r2SCAN gives interstitial Ar in Ni3Si (Pm-3m) (most stable site, Ar takes a site of Si and pushes that atom out, Ar next to 11 Ni and 1 Si, one Si atom moved from its own site to a site of Ni, host Ni displaced off the lattice sites) a vibrational energy ħω of Ar in the fixed host (lowest of three modes) of 22 meV, a vibrational energy ħω of Ar in the fixed host (middle of three modes) of 25 meV and a vibrational energy ħω of Ar in the fixed host (highest of three modes) of 33 meV.